We ran DFT (r2SCAN) on Sc3ZrAl2 in P4/mmm and found that its atomic volume is 20.8 A^3/atom.
We ran DFT (r2SCAN) on Sr4Nb3O10 in I4/mmm and found that its elastic stiffness constant C11 is 323 GPa, its elastic stiffness constant C12 is 75.4 GPa, its elastic stiffness constant C13 is 96.3 GPa, its elastic stiffness constant C33 is 296 GPa, its elastic stiffness constant C44 is 62.2 GPa and its elastic stiffness constant C66 is 58.3 GPa.
When CaBiMn2O6 in Pmn21 is calculated with r2SCAN+U, the bulk modulus B is 175 GPa.
We ran DFT (r2SCAN) on Sc2CoAl8 in P4/mmm and found that its atomic volume is 16.4 A^3/atom.